Ru self-diffusion along the coincidence interface of Ru(0001) with N-terminated TiN(111), matched at 16:13 surface cells, rotated by 13.9°, TiN strained by 0.3% and 0.3%
functional: r2SCAN meta-GGA
remark: this method missed its lab check; an idealized interface
ruthenium vacancy formation energy: 0.77 eV
E^f_SIA (Ru): 4.85 eV